DFT results

* C₄H₈N₁₀O₈ [P1̄, no. 2]: r2SCAN+rVV10 (remark: doubtful) electron effective mass m* 4.23 m_0
* Cu₆InPt [P6̄m2, no. 187], at 2.5 gigapascals: GGA-PBEsol theoretical Eg 0.0 eV